First-principles data

Task: estimate the PET-MAD-S 1.6 (machine-learned potential) result for MgZrRuRh (P-43m).
Answer: S-wave velocity of the polycrystalline material 2.972 km s⁻¹ and Debye temperature from elastic constants 389.9 K

Q: What does GLLB-SC give for Al3B2N6Y (P3m1) (P = 10 GPa)?
A: The calculated band gap E_g is 2.91 eV.

Task: estimate the r²SCAN result for In2Mg2O5 (P63/mmc) (remark: doubtful).
Answer: harmonic mean of the directional hole effective masses 3.505 m_0

Task: estimate the r²SCAN result for Pt5Zn (P4/mmm).
Answer: DOS within ~0.2 eV of E_F 1.175 states/eV per atom

Task: estimate the HSE06 result for Ag2As2BaCa (P-3m1) (uniaxially strained by +1.5% along [11-20]).
Answer: mean lateral strain ε_lat -0.415 %

Task: estimate the PBEsol result for Ga2GeO6Zn (R3) (with the lattice vectors of ZnIn2GeO6).
Answer: B_0 26 GPa

Q: What does HSE06 give for Co3FeSi2 (C2/m) (remark: doubtful)?
A: The calculated band gap E_g is 0.00 eV.

Q: What does r²SCAN give for CrN5Ti3V (R3m) (-1% isotropic strain within the (0001) plane) (remark: doubtful)?
A: The elastic strain energy is 3.168 meV/atom and the half-trace of the in-plane stress tensor (compression negative) is -5.775 GPa.

Q: What does HSE06+D3(BJ) give for HfPtSe6Sn (R3) (P = 1 GPa)?
A: The calculated band gap E_g is 1.18 eV.

Q: What does PBEsol give for SbPS2Se2 (P1)?
A: The formation enthalpy is -0.14 eV per atom.

Q: What does r²SCAN give for Co3Sb (Pm-3m)?
A: The B_0 is 221 GPa.

Q: What does rev-vdW-DF2 give for CdGe2O2Cl2 (C2/m)?
A: The atomic volume is 19.3 Å³ per atom.

Task: estimate the r2SCAN-L result for Mg3MoN3 (Cmcm) (-0.8% isotropic strain within the (001) plane).
Answer: atomic volume 11.3 Å³ per atom

Q: What does HSE06 give for Fe3PtNi4 (C2/m) (remark: doubtful: it includes the strain energy of another functional's geometry)?
A: The formation enthalpy is -0.25 eV per atom.

Task: estimate the HISS result for CaSe3Si (Pm-3m).
Answer: DOS within ~0.2 eV of E_F 0.343 states/eV per atom

Task: estimate the r2SCAN+rVV10 result for C10H8As3O6Ta (C2).
Answer: calculated smallest valence-to-conduction band gap at the same k-point 1.817 eV